Relaxed structures from a DFT study of the reaction H2(g) + C2H5* → H* + C2H6(g) (exchange with a surface group; the molecule's H atom bonds to the surface group's C atom, and the rest of the molecule stays on the surface) at a surface Al atom on otherwise clean AlN(11-20); a neighbouring N bears H

They can include metastable forms, forms that only their symmetry keeps from distorting, and reference structures, such as a clean host or a free molecule. Many lattices were held, and may come from another functional. Learned potentials proposed many of the starting structures, and made any amorphous part.

A slab (40 Al, 18 H and 40 N atoms), relaxed in r2SCAN+rVV10 with the first 32 atoms held:
98
Lattice="10.7519 0 0 0 9.9456 0 0 0 25" pbc="T T F"
H 3.729 1.994 6
H 9.105 1.994 6
H 1.647 4.48 6
H 7.022 4.48 6
H 3.729 6.966 6
H 9.105 6.966 6
H 1.647 9.453 6
H 7.022 9.453 6
H 1.376 2.213 6.469
H 6.752 2.213 6.469
H 4 4.699 6.469
H 9.376 4.699 6.469
H 1.376 7.186 6.469
H 6.752 7.186 6.469
H 4 9.672 6.469
H 9.376 9.672 6.469
Al 0.896 0 7.3
Al 6.272 0 7.3
N 0.896 1.898 7.3
N 6.272 1.898 7.3
Al 4.48 2.486 7.3
Al 9.856 2.486 7.3
N 4.48 4.385 7.3
N 9.856 4.385 7.3
Al 0.896 4.973 7.3
Al 6.272 4.973 7.3
N 0.896 6.871 7.3
N 6.272 6.871 7.3
Al 4.48 7.459 7.3
Al 9.856 7.459 7.3
N 4.48 9.357 7.3
N 9.856 9.357 7.3
Al 3.559 0.024 8.841
Al 8.934 0.023 8.843
Al 1.815 2.512 8.843
Al 7.193 2.515 8.845
Al 3.565 4.996 8.847
Al 8.929 4.996 8.845
Al 1.814 7.483 8.845
Al 7.191 7.48 8.844
N 3.597 1.913 8.86
N 8.974 1.911 8.861
N 1.781 4.4 8.865
N 7.146 4.402 8.874
N 3.597 6.883 8.864
N 8.973 6.883 8.861
N 1.778 9.372 8.861
N 7.154 9.369 8.858
Al 0.879 0.021 10.388
Al 6.267 0.017 10.391
N 0.91 1.921 10.391
N 6.29 1.916 10.39
Al 4.501 2.5 10.38
Al 9.864 2.504 10.394
N 4.472 4.398 10.411
N 9.837 4.402 10.39
Al 0.878 4.993 10.39
Al 6.271 4.993 10.437
N 0.906 6.891 10.392
N 6.282 6.889 10.383
Al 4.497 7.481 10.387
Al 9.859 7.474 10.396
N 4.465 9.38 10.388
N 9.841 9.374 10.389
N 3.583 1.916 11.945
N 7.17 9.344 11.943
Al 3.565 0.014 11.978
Al 8.943 -0.001 11.989
N 8.968 1.895 11.959
Al 1.798 2.5 11.989
Al 7.193 2.504 11.995
N 1.803 4.398 11.96
N 7.138 4.39 11.997
Al 3.572 5.007 11.951
Al 8.924 4.966 11.993
N 3.576 6.882 11.956
N 8.957 6.866 11.96
Al 7.165 7.441 11.995
Al 1.797 7.476 11.989
N 1.787 9.369 11.951
Al 0.735 0.109 13.313
Al 6.124 0.075 13.305
Al 4.658 2.52 13.297
Al 10.012 2.591 13.324
Al 0.717 5.094 13.29
Al 4.648 7.599 13.284
Al 10.003 7.563 13.322
N 6.28 1.84 13.457
N 0.904 1.878 13.485
N 4.48 4.346 13.501
N 9.861 4.356 13.462
N 0.898 6.856 13.483
N 6.24 6.857 13.461
N 9.855 9.333 13.479
N 4.462 9.362 13.474
Al 6.349 5.04 13.639
H 4.027 4.633 14.37
H 6.93 4.482 15.009

A slab (40 Al, 2 C, 24 H and 40 N atoms), relaxed in r2SCAN+rVV10 with the first 32 atoms held:
106
Lattice="10.7519 0 0 0 9.9456 0 0 0 25" pbc="T T F"
H 3.729 1.994 6
H 9.105 1.994 6
H 1.647 4.48 6
H 7.022 4.48 6
H 3.729 6.966 6
H 9.105 6.966 6
H 1.647 9.453 6
H 7.022 9.453 6
H 1.376 2.213 6.469
H 6.752 2.213 6.469
H 4 4.699 6.469
H 9.376 4.699 6.469
H 1.376 7.186 6.469
H 6.752 7.186 6.469
H 4 9.672 6.469
H 9.376 9.672 6.469
Al 0.896 0 7.3
Al 6.272 0 7.3
N 0.896 1.898 7.3
N 6.272 1.898 7.3
Al 4.48 2.486 7.3
Al 9.856 2.486 7.3
N 4.48 4.385 7.3
N 9.856 4.385 7.3
Al 0.896 4.973 7.3
Al 6.272 4.973 7.3
N 0.896 6.871 7.3
N 6.272 6.871 7.3
Al 4.48 7.459 7.3
Al 9.856 7.459 7.3
N 4.48 9.357 7.3
N 9.856 9.357 7.3
Al 3.559 0.023 8.841
Al 8.933 0.022 8.843
Al 1.816 2.512 8.842
Al 7.193 2.515 8.845
Al 3.566 4.997 8.847
Al 8.928 4.996 8.844
Al 1.814 7.482 8.845
Al 7.19 7.48 8.845
N 3.597 1.913 8.859
N 8.974 1.911 8.861
N 1.782 4.399 8.864
N 7.146 4.401 8.874
N 3.597 6.884 8.866
N 8.973 6.884 8.862
N 1.778 9.371 8.861
N 7.154 9.369 8.858
Al 0.878 0.02 10.387
Al 6.267 0.016 10.391
N 0.909 1.921 10.39
N 6.291 1.916 10.391
Al 4.502 2.5 10.378
Al 9.863 2.503 10.393
N 4.473 4.398 10.41
N 9.837 4.402 10.389
Al 0.878 4.991 10.386
Al 6.272 4.994 10.44
N 0.902 6.889 10.392
N 6.283 6.888 10.383
Al 4.496 7.481 10.395
Al 9.855 7.474 10.4
N 4.466 9.379 10.386
N 9.841 9.373 10.389
N 3.583 1.914 11.939
N 7.171 9.345 11.943
N 1.786 9.367 11.948
Al 3.567 0.012 11.975
N 8.968 1.892 11.958
Al 1.802 2.499 11.985
Al 7.193 2.503 11.996
N 1.807 4.397 11.956
N 7.138 4.39 12.002
Al 3.577 5.008 11.95
Al 8.922 4.966 11.99
N 3.571 6.883 11.958
N 8.955 6.866 11.968
Al 7.156 7.443 12
Al 1.794 7.475 11.982
Al 8.942 9.941 11.99
Al 0.737 0.11 13.309
Al 6.119 0.071 13.302
Al 4.658 2.512 13.292
Al 10.018 2.586 13.316
Al 0.719 5.09 13.28
Al 4.617 7.593 13.322
Al 9.999 7.559 13.335
N 6.283 1.838 13.461
N 0.91 1.877 13.483
N 4.484 4.337 13.5
N 9.866 4.351 13.453
N 0.903 6.853 13.492
N 6.222 6.864 13.456
N 9.859 9.331 13.481
N 4.456 9.369 13.473
Al 6.353 5.047 13.65
H 4.023 4.617 14.366
H 3.054 6.952 14.835
H 3.722 6.913 15.201
H 7.628 3.567 15.346
C 7.079 4.515 15.412
H 8.873 5.735 15.485
H 6.228 4.29 16.078
C 7.955 5.585 16.072
H 7.44 6.55 16.128
H 8.276 5.317 17.087
